Calculated properties

At the HSE06 hybrid DFT level, Ti2FeIr2PdZnGa [I212121] (-1.2% uniaxial strain along [100]) shows a mean density of states in a window of roughly ±0.4 eV centred on EF of 0.313 states/eV per atom, a spin polarization around the Fermi energy of 13.42 % and a max. atomic spin moment ms of 2.617 Bohr magnetons.
At the DFT (PBEsol) level, BeCu₂SnSe₄ [Fmm2] (remark: doubtful: it relaxed to a cell whose proportions differ from the given one's by over 8%) shows a volume of 21 Å3/atom.
At the PET-MAD-S 1.6 (machine-learned potential) level, Pt₆Ga₈Si [R-3] (remark: without LO-TO splitting) shows a highest Γ-point phonon frequency of 309 cm^-1.
At the r2SCAN-L level, MoAu₂ [Immm] shows a ΔHf of 0.4 eV/atom.